First-principles data

| formula | space group | system | method | result |
|---|---|---|---|---|
| Pt | Fm-3m | freestanding 0.73-nm-diameter nanowire oriented along the [111] direction, 19 atoms per repeat | DFT-PBEsol | broken-bond fraction of the ideal bulk-truncated structure (bulk bonds ≤ 3.32 Å) 37 %; fraction of undercoordinated atoms in the ideal bulk-cut structure 95 % |
| Al1 Ru1 | Pm-3m | freestanding 0.95-nm-diameter nanowire oriented along the [100] direction, 16 atoms per repeat, as Al8Ru8 | DFT-r2SCAN | broken-bond fraction of the ideal bulk-truncated structure (bulk bonds ≤ 3.1 Å) 27 %; fraction of undercoordinated atoms in the ideal bulk-cut structure 75 % |
| RhAl | Pm-3m | free-standing 0.49 nm diameter [110] nanowire, 6 atoms per repeat, as Al3Rh3 | DFT-r2SCAN | broken-bond fraction of the ideal bulk-truncated structure (bulk bonds ≤ 3.09 Å) 57 %; fraction of undercoordinated atoms in the ideal bulk-cut structure 100 % |
| Rh1 Si1 | P2<sub>1</sub>3 | freestanding 0.45-nm-diameter nanowire oriented along the [111] direction, 10 atoms per repeat, as Rh5Si5 | DFT-r2SCAN | broken-bond fraction of the ideal bulk-truncated structure (bulk bonds ≤ 2.98 Å) 58 %; fraction of undercoordinated atoms in the ideal bulk-cut structure 100 % |
| NiSi2 | Fm-3m | free-standing 0.63 nm diameter [110] nanowire, 9 atoms per repeat, as Ni3Si6 | DFT-r2SCAN | broken-bond fraction of the ideal bulk-truncated structure (bulk bonds ≤ 2.8 Å) 36 %; fraction of undercoordinated atoms in the ideal bulk-cut structure 100 % |
| Nb1 P1 | I4<sub>1</sub>md | freestanding 0.66-nm-diameter nanowire oriented along the [110] direction, 10 atoms per repeat, as Nb5P5 | DFT-r2SCAN | broken-bond fraction of the ideal bulk-truncated structure (bulk bonds ≤ 3.06 Å) 33 %; fraction of undercoordinated atoms in the ideal bulk-cut structure 90 % |
| Au | Fm-3m | freestanding 0.73-nm-diameter nanowire oriented along the [110] direction, 7 atoms per repeat | DFT-r2SCAN | broken-bond fraction of the ideal bulk-truncated structure (bulk bonds ≤ 3.5 Å) 36 %; fraction of undercoordinated atoms in the ideal bulk-cut structure 86 % |